MgSe (R3m), +1% uniaxial strain along [1-100] by DFT (r2SCAN) → lowest zone-center optical phonon frequency (negative if imaginary) 52.58 cm-1, average high-frequency dielectric constant 4.238, direction-averaged n(0) 2.059 [measured: unstrained MgSe (rock salt, Fm-3m): refractive index = 2.44 (at 589 nm); unstrained MgSe (rock-salt, Fm-3m): electronic permittivity = 5.95]